Q: What does DFT-PBEsol give for C on Be's site in wurtzite BeO (P63mc) (charge -2, C relaxed off the site, like an interstitial beside a vacancy)?
A: The on-site force constant of C (softest direction) is 8.4 eV/Å², the on-site force constant of C (intermediate direction) is 29.2 eV/Å² and the on-site force constant of C (stiffest direction) is 67.1 eV/Å².